r2SCAN gives ZnAlPS in R3m, No. 160 a V/N of 20 Å³ per atom.

optB86b-vdW gives YPt$_3$P in P4mm, No. 99 a min. optical phonon freq. at Γ (imag. as negative) of 74.01 cm-1.

LDA gives AgCu$_2$Al in Ama2, No. 40 (remark: doubtful: it includes the strain energy of another functional's geometry) a ΔH$_f$ of -0.1 eV/atom.

PET-OMAD-S (machine-learned potential) gives CsCl-type RhIn (remark: without LO-TO splitting) a maximum zone-center phonon frequency (no LO-TO splitting) of 176 cm-1.